FeGaAlSe4 (I-4), gap: HSE06, wavelength: 589, thickness: 500 by r2SCAN with independent particles and HSE06's gap → absorption coefficient at 589 nm 0.00 per μm, limiting solar efficiency of a film 500 nm thick 5.6 %, electronic permittivity by independent particles 5.31, Abbe number 15.6